Calculated properties

Calculations on tetragonal ordered Cd0.5Hg0.5O (P4/mmm) (+1.5% uniaxial strain parallel to [100]) with DFT (PBE) yield an average DOS within approximately ±0.2 eV of the Fermi level of 0.151 states/eV per atom, a mean carrier speed at the Fermi energy of 3.402 10⁵ m/s, an energy relative to the unstrained structure of 0.939 meV per atom and a uniaxial stress σ (positive in tension) of 1.393 GPa.